trigonal Nb2CN [P3m1], neutral carbon vacancy, calculated in a cell of 36 atoms
functional: PBE
near-Fermi-level density of states (DOS, window half-width ≈ 0.4 eV): 0.576 states/eV per atom

rhombohedral tetratantalum hafnium pentacarbide (HfTa4C5) [R-3m]
functional: r2SCAN
near-Fermi-level density of states (DOS, window half-width ≈ 0.4 eV): 0.270 states/eV per atom

tetragonal niobium diarsenide (NbAs2) [I4/mmm], neutral niobium vacancy, calculated in a cell of 27 atoms
functional: LDA
near-Fermi-level density of states (DOS, window half-width ≈ 0.4 eV): 0.448 states/eV per atom

tetragonal SrAl4 [I4/mmm], barium on the strontium site, site fraction 1/5
functional: r2SCAN
near-Fermi-level density of states (DOS, window half-width ≈ 0.4 eV): 0.251 states/eV per atom